Simulation summary

formula  space group  theory  result
B<sub>3</sub>Sb<sub>2</sub>P  Cmc2<sub>1</sub>  r2SCAN  largest normal-mode wavenumber at the simulation cell's Brillouin-zone center 741.2 cm-1; mixing energy relative to BP and BSb in the P63mc structure 45.09 meV per atom
Sn<sub>3</sub>S<sub>2</sub>Se<sub>4</sub>  Cm  r²SCAN+D3(BJ)  volume per atom 25.2 Å³/atom
ordered GaP<sub>0.25</sub>Sb<sub>0.75</sub>  P-4m2  PBEsol  lowest optical-branch frequency at the BZ center (negative for an imaginary mode) 46.46 cm-1; average lattice thermal conductivity at 300 K 15.46 W/m-K; κ<sub>L</sub> perpendicular to c at 300 K 16.84 W/m-K; κ<sub>L</sub>,c(300 K) 12.70 W/m-K; average lattice thermal conductivity of the isotopically pure crystal at 300 K 15.73 W/m-K
TiGaN<sub>2</sub>  R3m  HSE06  calculated band-gap energy 0.00 eV